PBEsol on HSE06 geometries predicts that a Co_Hf center in monoclinic hafnium oxide (space group P2_1/c) (+2 charge state, S = 3/2, symmetry close to C1) (remark: a lower, rearranged state exists; the ground state is unsure; another electronic state than HSE06's) has a net spin on all the Co atoms of 1.11 electrons, a net spin on all the Hf atoms of -0.03 electrons and a net spin on all the O atoms of 1.92 electrons. r²SCAN on HSE06 geometries predicts that interstitial Co in wurtzite GaN (space group P63mc) (charge +2, spin 3/2, about C3v symmetry) has a net spin on all the Co atoms of 2.39 electrons, a net spin on all the Ga atoms of 0.05 electrons and a net spin on all the N atoms of 0.56 electrons.